First-principles data

## (101)-oriented α-cristobalite SiO2 with 4.9 single surface silanol groups per square nanometer, etch step (*O)2SiF2 + H2S(g) → (*O)SiF2(SH) + *OH (H2S breaking the Si-O back bond; once the site has reacted with 1 HF), simulation box with 1.63 nm² in-plane area
HSE06-D3(BJ)//r2SCAN+rVV10 results
remark: r2SCAN+rVV10 missed its lab check on barriers; a higher saddle may lie on the way
Ea (from the adsorbed state): 1.80 eV
E(TS) − E(separated reactants): 1.30 eV
ΔE‡_rev: 0.89 eV